Calculated properties

formula; functional; remark; activation barrier from the separately adsorbed reactants [eV]
reaction Ru(CH3)Cp(CO)2* + O* → Ru(CH2)Cp(CO)2* + OH* on Ru(0001); optB88-vdW//rev-vdW-DF2; the same calculation in rev-vdW-DF2 missed its lab check; 1.41
reaction Mo(N(CH3)2)2* + H* → Mo(N(CH3)2)* + HN(CH3)2* on Si-terminated hexagonal MoSi2(10-11); optB88-vdW//rev-vdW-DF2; "the same calculation in rev-vdW-DF2 missed its lab check; a lower path, on which other bonds change too, may exist"; 1.62